Formula; Space group; System; Theory; Remark; Result
ZrSiO4; I41/amd; F on O's site next to a vacancy of O, charge 0, spin 1/2, about Cs symmetry; DD-PBE0 on HSE06 geometries; this charge is never the stable one; "sum of F atomic spin populations 0.06 electrons; sum of O atomic spin populations 0.22 electrons; sum of Si atomic spin populations 0.37 electrons; sum of Zr atomic spin populations 0.35 electrons"
amorphous ternary oxide containing gallium and zinc in a mole ratio of 1 to 1; -; O atom (neighbours Ga at 1.90 Å (which has 4 O), Zn at 2.01 Å (4 O), Zn at 2.07 Å (4 O), Ga at 2.11 Å (5 O)), defect-free quenched configuration #2, spectral broadening 1 eV, measured ZnO peak used as the energy calibration standard; LAK with a full core hole on r2SCAN geometries; "such values missed their lab check; a learned potential made the glass"; "oxygen K-edge photoabsorption onset (defined by σ reaching 0.25 Mb) 532.59 eV; spectral centroid Ec of the oxygen K-edge absorption in the range 528 to 548 eV 538.53 eV; energy of the 1st of 2 peaks in the oxygen K-edge X-ray absorption spectrum 534.8 eV; O K-edge absorption peak energy (2nd of 2 peaks) 537.2 eV"
O substituting for N near the interface of SiO2 on Si3N4; -; 0.4 Å from interface 2 in a-Si3N4, coordinated by 3 Si; HSE; "one site in one model; shallow levels aren't counted"; lowest-formation-energy charge state across the whole amorphous Si3N4 band gap 1 e
the transition state of the gas-phase silylation ReF6 + Si2Cl6 → Re(SiCl3)F5 + SiCl3F; -; doublet path; ωB97X-D3(BJ); -; "r(Si–F) for the bond being formed 1.71 angstrom; Mayer bond order of the incipient Si···F bond 0.75"
a-InGaZnO (In:Ga:Zn = 3:2:1); -; "O atom (bonded to 1 In and 2 Ga; 2.99 Å from the defect) at an O vacancy holding one H (charge +1; as H on metal; the missing O was bonded to 1 In, 1 Ga and 1 Zn; nearest metals Ga at 1.8 Å, Zn at 1.9 Å, In at 2.3 Å, Ga at 3.2 Å and Ga at 3.5 Å)"; LAK on r2SCAN geometries; "such values missed their lab check; a learned potential made the glass; the sign means little, as η is near 1"; electric quadrupole coupling constant C_Q of the O-17 nucleus 4.09 MHz
the reaction Co(EtCp)2* → Co(EtCp)* + (EtCp)* on Si-terminated CoSi2(111) precovered with 8.1 H per nm²; -; 1.49 nm² cell; optB88-vdW//rev-vdW-DF2; "the same calculation in rev-vdW-DF2 missed its lab check on clean surfaces' barriers; the layer has a lower arrangement that the search missed; any barrier to entering the layer is left out; the saddle is mainly another motion than the bond's breaking"; ETS − E(gas-phase reactant) -0.15 eV
hydroxylated m-ZrO2(-111) at a bridging OH coverage of 4.5 nm⁻²; -; "C atom (bonded to 2 H, C and Ga; C-C 1.52 Å, C-Ga 2.03 Å) of intact adsorbed GaEt3, surface coverage 0.75 nm⁻²"; r2SCAN+rVV10; a bond of the surface opens; "length of the C–H bond 1.10 angstrom; z coordinate relative to the highest non-hydrogen atom of the slab without adsorbate 1.1 angstrom"
hexagonal lanthana; P-3m1, No. 164; nickel incorporated on the lanthanum sublattice (Ni_{La}), total spin moment of 2 μB in the -1 charge state and 1 μB in the -2 charge state, with a metastable structure in the -2 charge state; DD-r2SCAN; "it has rearranged away from the named sites; one vibration describes it poorly; the host also self-traps holes; such values missed their lab check"; emission FWHM at 0 K for hole capture in charge state -2 0.40 eV
clean Rh(111); -; band of the umbrella of CH3 bonded to N (2 modes per cell) at the reacting site before the step NMe2* + H* → HNMe2 (earlier: HNMe2 dissociates at a bond to H), cell area 1.0 nm²; rev-vdW-DF2; such values missed their lab check in r2SCAN+rVV10; intensity-weighted ⟨ν̃_harm⟩ 1396 1/cm
aluminum nitride; -; magnesium–carbon complex (Mg_{Al}–C_{N}), q = 0, S = 1, approx. Cs point group; DD-PBE0 on HSE06 geometries; the ground state is unsure; "sum of Al atomic spin populations 0.15 electrons; sum of C atomic spin populations 1.31 electrons; sum of Mg atomic spin populations 0.06 electrons; sum of N atomic spin populations 0.48 electrons"
amorphous ternary oxide containing indium and zinc in a mole ratio of 5 to 1; -; "O atom (bonded to 2 In and 1 Zn; 3.31 Å from the defect) at an O vacancy holding one H (charge -1; as H on metal; the missing O was bonded to 4 In; nearest metals In at 1.7 Å, In at 2.4 Å, In at 2.4 Å, In at 2.8 Å and Zn at 3.4 Å)"; HSE06 on r2SCAN geometries; "such values missed their lab check; a learned potential made the glass; metals trap two of the electrons, and in HSE06 such forms are almost never as stable as charge +1"; electric quadrupole coupling constant C_Q of the O-17 nucleus 4.46 MHz
amorphous Al2O3/amorphous InGa3Zn2O8 heterostructure; -; "In atom (bonded to 6 O at 2.06 to 2.41 Å; 2.3 Å from the defect's centre; 5.4 Å into the amorphous InGa3Zn2O8 from the other interface) at an O vacancy (charge 0; 6.5 Å into the amorphous InGa3Zn2O8 from the interface) in a stack"; PBEsol ΔSCF on HSE06 geometries; "atoms' shifts narrowly missed their lab check; one small model of the interface"; "In 3d core-level shift with respect to the mean binding energy in the interior of a-InGa3Zn2O8 without the defect 0.18 eV; In 3d core-level shift in the initial-state approximation, relative to the average for atoms inside the amorphous InGa3Zn2O8 in the absence of the defect 0.37 eV; final-state contribution to the In 3d core-level shift relative to the mean line inside defect-free amorphous InGa3Zn2O8 -0.19 eV"
a-InGaZnO (In:Ga:Zn = 5:1:6); -; "Zn atom (bonded to 5 O; 3.65 Å from the defect) at interstitial H (charge -1; as H on metal; nearest metals Zn at 1.7 Å, Zn at 1.8 Å, Zn at 2.9 Å, Zn at 2.9 Å and In at 3.1 Å)"; HSE06 on r2SCAN geometries; "such values missed their lab check; a learned potential made the glass; usually not the lowest form at this charge; the sign means little, as η is near 1"; C_Q(⁶⁷Zn) 22.6 MHz
Br-substituted bixbyite Y2O3(111) (initially bare, 6.2 O nm⁻² replaced, 2 Br for each); -; reaction O(surface) + Br2(g) → 2 Br(surface) + 1/2 O2(g), 1.94 nm² surface cell; RPBE//r2SCAN+rVV10; "not checked against measurements; a rebuilt layer, which a real surface needn't reach"; average ΔE of reaction over the coverage range from zero to the present coverage 0.26 eV
•Si≡(Ge,O,Si) dangling bond near the interface of the HfO2/SiO2/Si0.5Ge0.5(001) stack with the Si0.5Ge0.5 strained to Si; -; 0.7 Å into the Si0.5Ge0.5 from interface 1, the upper (001) face of Si0.5Ge0.5 against SiO2, total charge +1, reaction: Si-H + H in a bond of the channel → bare Si + H2; r2SCAN + harmonic transition-state theory; "one path at one site in one model; only H's modes are counted; no tunnelling; the same calculation in HSE06 missed its lab check"; "forward H/D kinetic isotope effect at 125 °C 2.4; forward H/D kinetic isotope effect at 400 °C 1.8; kr,H/kr,D at 125 °C 2.3; kr,H/kr,D at 400 °C 2.1"
baddeleyite-type hafnia; -; zirconium–carbon complex (Zr_{Hf}–C_{O}), charge +3, spin 1/2, on the O site with 3 Hf at a mean 2.08 Å, about C1 symmetry, nucleus: Zr with 6 O at 2.01 to 2.22 Å and 1 C at 2.63 Å, part of the defect, 2.63 Å from the atom with the most spin; PBEsol on HSE06 geometries; the isotropic part lacks core polarization; b(⁹¹Zr) (axial hf coupling, A∥ = a + 2b) -0.88 MHz
β-Si3N4(10-10) (NH2: 4.5 nm⁻², NH: 4.5 nm⁻²); -; "band of the twist of NH2 bonded to Hf and Si (mixed with the wag of NH2 bonded to Hf and Si; one mode per cell) at the reacting site after the step N-H* + HfCl4 → N-HfCl3* + HCl, cell area 1.3 nm²"; r2SCAN+rVV10; "such values missed their lab check in r2SCAN+rVV10; the product may have lower forms"; "vibrational frequency in the harmonic approximation 1096 1/cm; harmonic frequency of the deuterated isotopologue (D replacing H) 839 1/cm"
nitrided SiO2/4H-SiC (polar faces); -; "interstitial H (charge +1; 1.4 Å into the amorphous SiO2 from the interface at the Si face (0001) of 4H-SiC; nearest its centre are H at 0.0 Å, N at 1.0 Å and O at 1.9 Å) in a stack"; PBEsol on HSE06 geometries; "atoms' shifts narrowly missed their lab check; one small model of the interface"; "initial-state O 1s binding energy shift due to the defect, for a single atom 3.4 Å from the defect centre 0.87 eV; initial-state O 1s binding energy shift due to the defect, for a single atom 3.5 Å from the defect centre 0.79 eV"
zinc-blende SiGe; F-43m; Mn on Si's site, an ordered alloy, charge +1, spin 1, about Td symmetry, nucleus: Si with 4 Ge at 2.39 to 2.41 Å, 3.94 Å from the atom with the most spin, mean of 12 alike; PBEsol on HSE06 geometries; "may be spin-contaminated; the isotropic part lacks core polarization"; "²⁹Si isotropic hyperfine coupling constant -7.02 MHz; anisotropic HF interaction constant b for ²⁹Si (defined by A∥ = a + 2b) 0.33 MHz"
interstitial H near the interface of amorphous HfO2 on amorphous In2O3; -; 3.4 Å into the amorphous HfO2 from interface 1, bonded to 1 O at charge +1, bonded to 2 Hf at charge -1; r²SCAN; "one site in one model; not converged with the cell's size; its depth differs with its charge; the same calculation in HSE06 missed its lab check"; effective Hubbard correlation energy U of the defect at charge 0 -3.90 eV
a-InGaZnO (In:Ga:Zn = 5:1:3); -; "O atom (bonded to 2 In and 2 Zn; 2.70 Å from the defect) at interstitial H (charge -1; as H on metal; nearest metals In at 1.8 Å, In at 1.9 Å, Zn at 2.7 Å, Zn at 3.4 Å and In at 3.4 Å)"; r²SCAN; "such values missed their lab check; a learned potential made the glass; usually not the lowest form at this charge; includes a lasting rearrangement of the glass"; "electric quadrupole coupling constant C_Q of the O-17 nucleus 2.79 MHz; asymmetry parameter η of the electric field gradient tensor 0.78"
HfZrO4; Pc; F on O's site next to La on Hf's site, polar orthorhombic phase, Hf and Zr in alternate (001) planes, charge 0, on the O site with 2 Hf at 2.04 to 2.13 Å and 1 Zr at 2.17 Å; r²SCAN; such values missed their lab check; "O 1s binding energy shift from the defect-free crystal in the initial-state approximation, for one atom 3.3 Å from the defect centre (lower value of 2 site types at this distance) -0.11 eV; initial-state O 1s core-level binding energy shift relative to the pristine crystal, averaged over 2 atoms at 3.3 Å from the defect center (higher value of 2 inequivalent site types at that distance) 0.01 eV; O 1s EB(defective) − EB(pristine) in the initial-state picture for an atom 3.4 Å from the defect centre -0.16 eV; O 1s EB(defective) − EB(pristine) in the initial-state picture for an atom 3.7 Å from the defect centre 0.02 eV; O 1s EB(defective) − EB(pristine) in the initial-state picture for an atom 3.9 Å from the defect centre -0.04 eV; initial-state O 1s core-level binding-energy shift relative to the perfect crystal, averaged over 2 atoms 4.9 Å from the defect center 0.23 eV"
gas-phase protolysis Hf(N(CH3)2)3Cp + HCOOH → Hf(N(CH3)2)2(HCOO)Cp + HN(CH3)2; -; -; ωB97X-D3(BJ); -; "Hf–N interatomic distance for the bond that reacts in the first reactant 2.05 angstrom; Mayer bond order of the reacting Hf-N bond in the first reactant 1.04; Hirshfeld charge of Hf in the first reactant 0.63 e; bond distance d(H–O) (reactant 2, reacting bond) 0.97 angstrom; H–O Mayer bond order in the second reactant (reacting bond) 0.95"
a-InGaZnO (In:Ga:Zn = 1:2:1); -; O atom (bonded to 1 In, 1 Ga and 1 Zn at 1.81 to 2.11 Å) (the higher in coupling of 2 such), melt-quench model no. 7, without defects; r2SCAN with semicore states; "such values missed their lab check; a learned potential made the glass"; electric quadrupole coupling constant C_Q of the O-17 nucleus 5.23 MHz